Compound	Space group	Case	Theory	IP [eV]
Cu3VO4(001)	I-42m, No. 121	terminated by half a layer of Cu, with 2 O beneath, from the bulk band edges	HSE06 hybrid DFT	5.01
rock-salt RbF	Fm-3m	(210) surface, ending in half a plane of RbF over RbF, from the bulk band edges	HSE06 hybrid DFT	7.23
SrPdF4(101)	I4/mcm, No. 140	F-terminated, with Pd beneath, from the bulk band edges	HSE06 hybrid DFT	7.63
Ca4Ru2O9(001)	P21/c, No. 14	O-terminated, with O and O beneath, from the bulk band edges	HSE06 hybrid DFT	6.35